Calculated properties

With r²SCAN+rVV10, we obtain for the reaction O-H* + InEt3 → O-InEt2* + C2H6 (first ligand exchange) on low-cristobalite SiO2(101) carrying 4.9 single (Q³) SiOH groups per 100 Å² (lateral cell size 1.63 nm²) (remark: charges from the smooth valence density) a net charge on the reacting H atom from Bader analysis of the transition state of 0.53 e, a net charge on the reacting In atom from Bader analysis of the transition state of 1.27 e and a net charge on the reacting C atom from Bader analysis of the transition state of -0.32 e.

With r²SCAN+rVV10, we obtain for the reaction O-H* + ZnEt2 → O-ZnEt* + C2H6 (first ligand exchange) on hydroxylated wurtzite-structure ZnO(10-10) slab with 3.0 on-top OH, 3.0 bridging OH and 3.0 H2O per nm² (lateral cell area of 1.34 nm²) a qB(reacting H, TS) of 0.43 e, a qB(reacting Zn, TS) of 0.99 e and a qB(reacting C, TS) of -0.36 e.

Calculations on the reaction N-H* + InMe3 → N-InMe2* + CH4 (first ligand exchange) on θ-phase TaN(0001) with one monolayer of NH occupying the lattice sites of the next N layer (lateral cell area of 0.89 nm²) with r²SCAN+rVV10 (remark: a structure isn't fully relaxed; its electronic state is in doubt) yield a qB(reacting H, TS) of 0.38 e, a qB(reacting In, TS) of 1.44 e and a qB(reacting C, TS) of -0.38 e.

Calculations on the reaction Al-N-H* + SiH2I2 → Al-N-SiH2I* + HI (next cycle's ligand exchange; following N-H* + AlMe3 → N-AlMe2* + CH4 and then N-AlMe2* + NH3 → N-AlMe(NH2)* + CH4 and then N-AlMe(NH2)* + NH3 → N-Al(NH2)2* + CH4; the grafted Al is bonded to one N and two NH2 of the surface) on β-Si3N4(0001) slab with 6.0 NH2 and 6.0 NH surface sites per nm² (lateral cell size 1.50 nm²) with r²SCAN+rVV10 (remark: the saddle covers only a later part of the step; charges from the smooth valence density) yield a net charge on the reacting H atom from Bader analysis of the transition state of 0.52 e, a net charge on the reacting Si atom from Bader analysis of the transition state of 2.61 e and a net charge on the reacting I atom from Bader analysis of the transition state of -0.80 e.